Simulation summary

Q: What does r²SCAN give for Ba1 P14 Zn1 (Pnma)?
A: The CBM effective mass is 0.89 m_0.

Task: estimate the r²SCAN result for Fe1 Ge1 Na2 S4 (I$\bar{4}$).
Answer: CBM effective mass 4.20 m_0

Task: estimate the r²SCAN+rVV10 result for Ga1 I4 K2 Rb1 (P2/m).
Answer: CBM effective mass 0.64 m_0

Task: estimate the r²SCAN+U result for Li3V(HPO4)(PO4)(OH) (C2/m).
Answer: CBM effective mass 44.00 m_0

Task: estimate the r²SCAN+rVV10 result for C$_{11}$H$_{16}$BrClNOPt (P$\bar{1}$).
Answer: CBM effective mass 4.30 m_0

Task: estimate the r²SCAN+rVV10 result for Fr2NbSCl5 (I4mm).
Answer: CBM effective mass 2.60 m_0

Q: What does r²SCAN+rVV10 give for RbTbSnBr6 (P312)?
A: The CBM effective mass is 1.70 m_0.

Task: estimate the r²SCAN result for half-Heusler HfRhSb.
Answer: CBM effective mass 1.30 m_0

Task: estimate the r²SCAN result for Ag2 O4 Rb1 V1 (I$\bar{4}$2m).
Answer: CBM effective mass 0.96 m_0

Task: estimate the r²SCAN+rVV10 result for Cl6 Sn1 Zr1 (R$\bar{3}$).
Answer: CBM effective mass 0.84 m_0

Q: What does r²SCAN+rVV10 give for H3 Nd1 O9 S2 (P2$_{1}$/c)?
A: The CBM effective mass is 5.00 m_0.

Q: What does r²SCAN give for F8 Sr2 Th1 (I4/mmm)?
A: The CBM effective mass is 15.00 m_0.

Q: What does r²SCAN give for lead dioxide (PbO$_{2}$) (I4/m)?
A: The CBM effective mass is 0.30 m_0.

Task: estimate the r²SCAN result for H6 Li1 Na1 Zn2 (C2/c).
Answer: CBM effective mass 0.43 m_0

Task: estimate the r²SCAN result for potassium hexafluorohafnate (K$_{2}$HfF$_{6}$) (C2/c).
Answer: CBM effective mass 6.20 m_0

Q: What does r²SCAN+rVV10 give for Ag1 Fr1 S3 Th1 (Cmcm)?
A: The CBM effective mass is 1.30 m_0.